Computed values

crystal; symmetry; functional; result
C2H7GdO8S; P-1; r2SCAN+SOC; "Gd orbital magnetic moment (spin quantization axis along [−0.18 1 0.10]) 0.014 μ_B; Gd orbital magnetic moment (spin quantization axis along [0.66 0.60 1]) 0.014 μ_B"
tetragonal V3Mn2Ru; #123; r2SCAN; "lowest plasmon energy ħω_pl 11.77 eV; width of the hyperbolic region 0.00 eV"